Computed values

Calculations on Zr5CN4 (R-3m) with PET-MAD-S 1.6 (machine-learned potential) yield a single-crystal elastic constant C44 of 168.7 GPa, a Poisson's ratio (Voigt–Reuss–Hill average) of 0.228, an aggregate compressional wave velocity VP of 7.565 km s⁻¹, a polycrystalline shear wave velocity of 4.493 km s⁻¹ and a Debye temperature derived from elastic moduli of 640.8 K.
With PBE, we obtain for Ti2Fe2Pb (P4/mbm) a volume of 16.0 Å³/atom.
Calculations on LiNbO3-type zinc metagermanate with TPSS yield a volume of 9.8 Å³/atom.
With PBE+U, we obtain for Li2CrO3 (C2/c) a magnetization M of 0.33 μ_B/atom.
With rev-vdW-DF2, we obtain for ordered W0.25Mo0.75Te2 (Pmm2, No. 25) (-0.5% uniaxial strain along [100]) a volume of 25.3 Å³/atom.
With SevenNet-0 (machine-learned potential), we obtain for ordered Hf0.25Zr0.75N (C2/m, No. 12) (+0.8% uniaxial strain along [010]) an E_strain of 0.561 meV/atom and a longitudinal stress in uniaxial tension (+) or compression (−) of 1.846 GPa.
With PBEsol, we obtain for a two-dimensional crystal of InSbTe3 (on the lattice of BiSbTe3) (remark: doubtful) a workfunction of 5.31 eV.
With PBE, we obtain for NiGeAs (F-43m, No. 216) a heat of formation of -0.11 eV atom⁻¹.
With LDA, we obtain for HfW2CN2 (P3m1, No. 156) (at 12 GPa) a density of states N(E) averaged over approximately EF ± 0.2 eV of 0.413 states/eV per atom.
Calculations on MgZn4O5 (Cm) (-3.6% biaxial strain in the (100) plane) with rigid-ion Morse (force field) yield an E_strain of 16.23 meV/atom and a ⟨σ∥⟩ (tension positive) of -6.034 GPa.
Calculations on ordered Sc0.5Al0.5N (C2/m, No. 12) with PBE yield a mean Sc-site bond distance (CN = 4) of 2.131 Å.
With PET-OMat-S (machine-learned potential), we obtain for ordered W0.5Mo0.5Si2 (P2, No. 3) (+1% biaxial strain in the (001) plane) an E_strain of 3.632 meV/atom and a ⟨σ∥⟩ (tension positive) of 4.278 GPa.